Simulation summary

## BaCa7Te8F48 (space group I4mm), (001) surface
r2SCAN meta-GGA results
surface energy γ: 0.2 J m-2

## GaAl3Te4 (space group P3m1), (11-20) surface
r2SCAN+rVV10 results
surface energy γ: 0.7 J m-2

## AsBeGaTe (102) surface (space group I212121, #24)
r2SCAN meta-GGA results
surface energy γ: 0.6 J m-2

## Al3AsCa12Ga8N36Si12 (010) surface (space group P1, #1)
r2SCAN meta-GGA results
surface energy γ: 1.4 J m-2

## NiP (nickel monophosphide) (space group P63/mmc, #194), (10-11) surface, no spin
r2SCAN meta-GGA results
surface energy γ: 1.1 J m-2

## tetragonal lutetium lithium fluoride (101) surface
r2SCAN meta-GGA results
surface energy γ: 0.7 J m-2

## B2O6S (021) surface (space group P21/c, #14)
r2SCAN+rVV10 results
surface energy γ: 0.4 J m-2

## Nb3OsW (11-26) surface (space group R-3m, #166)
r2SCAN meta-GGA results
surface energy γ: 3.2 J m-2

## Ag3LiO12Ta4 (10-14) surface (space group R3c, #161)
r2SCAN meta-GGA results
surface energy γ: 1.1 J m-2

## Ir2NiO6 (20-21) surface (space group P321, #150)
r2SCAN meta-GGA results
surface energy γ: 1.7 J m-2

## SbTc2V (221) surface (space group Fm-3m, #225)
r2SCAN+rVV10 results
surface energy γ: 2.5 J m-2

## paratellurite (tellurium(IV) oxide), (100) surface
r2SCAN meta-GGA results
surface energy γ: 0.5 J m-2

## Th3PaC4 (space group P4/mmm), (111) surface
r2SCAN+rVV10 results
surface energy γ: 1.4 J m-2

## AlInS3 (010) surface (space group Cc, #9)
r2SCAN meta-GGA results
surface energy γ: 0.6 J m-2

## Hf12O23 (10-1) surface (space group C2, #5)
r2SCAN meta-GGA results
surface energy γ: 1.6 J m-2

## NaO6RhSi2 (110) surface (space group C2/c, #15)
r2SCAN meta-GGA results
surface energy γ: 1.4 J m-2

## Li4MoO5 (001) surface (space group C2/c, #15)
r2SCAN+U results
surface energy γ: 0.6 J m-2

## FeO (space group C2/c), (10-1) surface
r2SCAN meta-GGA results
surface energy γ: 0.4 J m-2

## Au2GaMg (10-11) surface (space group P63/mmc, #194)
r2SCAN meta-GGA results
surface energy γ: 1.0 J m-2

## CaGdPt2 (001) surface (space group P4/mmm, #123)
r2SCAN meta-GGA results
surface energy γ: 1.1 J m-2

## TaNb38O40 (space group P1), (1-10) surface
r2SCAN meta-GGA results
surface energy γ: 1.7 J m-2

## CdMgSb2Sr3Te2 (10-17) surface (space group R3m, #160)
r2SCAN+rVV10 results
surface energy γ: 0.5 J m-2

## As4OSSn6 (101) surface (space group Pm, #6)
r2SCAN meta-GGA results
surface energy γ: 0.3 J m-2

## AsCoI2Sc2 (0001) surface (space group P3m1, #156), no spin
r2SCAN+rVV10 results
surface energy γ: 0.1 J m-2